Formula	Case	Theory	Remark	Result
hydroxyl-terminated beta-Ga<sub>2</sub>O<sub>3</sub> (010) surface carrying 5.8 OH/nm² at terminal sites and 5.8 OH/nm² at bridging sites	Ga atom (in C4H10GaO3; bonded to 2 C, and to 2 O of the surface) of the adsorbed product of the step O-GaEt2* + O3 → O-GaEt(CH2CH2-OOOH)* (earlier: GaEt3 binds at O-H and loses Et as C2H6), surface concentration Γ = 0.73 nm⁻²	r2SCAN ΔSCF on r2SCAN+rVV10 geometries	its lab check passed, but had no case like this; its calibration, in a metal, may not carry over; the product may have lower forms	E<sub>B</sub>(Ga 2p3/2) (adsorbate-free surface E<sub>vac</sub> = 0, calibrated to one experimental line) 1122.04 eV
pristine Mo(110)	C atom (bonded to 2 H, N and C; one of 6 alike) of intact adsorbed Ta(NtBu)(NEt2)3, surface concentration Γ = 0.65 nm⁻²	RPBE ΔSCF on r2SCAN+rVV10 geometries	its lab check passed, but had no case like this	BE(C 1s) relative to the Fermi edge with single-line experimental calibration 285.43 eV